## Cd₂Mg₃S₂Te₃ in Cm
HSE06 results
computed energy gap: 2.07 eV

## Pt₃TcO₆ in Cmmm, +1.5% equibiaxial strain in (010)
AM05 results
computed energy gap: 0.00 eV

## Co3RuPtNi3 in Fmmm
MACE-MPA-0 (machine-learned potential) results
volume per atom: 12.1 Å^3/atom

## Be₂CaNa₂F₈ in R-3m
SG4 results
CBM effective mass: 0.60 m_0

## BiAg₅O₅ in C2/m, +1.6% equibiaxial strain in (001)
r2SCAN results
density of states within about 0.4 eV of the Fermi energy: 0.353 states/eV per atom
E(ε) − E(0): 2.545 meV per atom
average in-plane stress (tensile positive): 1.835 GPa

## Fe₅Cr₃ in Cmmm
PBEsol results
remark: doubtful
theoretical density: 8.621 g/cc
average nearest-neighbour interatomic distance: 2.440 angstrom
cell length a: 6.946 angstrom
lattice constant b: 6.958 angstrom
unit-cell edge length c: 3.469 angstrom
avg. NN distance at the Fe site (12 neighbors): 2.454 angstrom

## Ir₂Ta in P6₄22
rVV10 results
remark: doubtful: it includes the strain energy of another functional's geometry
heat of formation: -0.38 eV/atom

## FeCrV in P4/nmm
PBEsol results
total magnetic moment per atom: 0.46 μB per atom

## In4Al2PAs5 in P3m1
HSE06 results
computed minimum direct energy gap: 1.157 eV
direction-averaged hole mass mh (harmonic mean): 0.197 m_0

## GaLaBi₂O₆ in R3, keeping the Bi₂LaAlO₆ lattice
r2SCAN results
computed energy gap: 3.27 eV

## W₅Se₂ in I4/mmm
GFN1-xTB (tight binding) results
remark: doubtful: it relaxed to a cell whose proportions differ from the given one's by over 8%; without LO-TO splitting
highest Γ-point phonon frequency: 186 cm⁻¹

## ZrTi₂SiGe₅ in C2
rev-vdW-DF2 results
density of states within about 0.2 eV of the Fermi energy: 0.461 states/eV per atom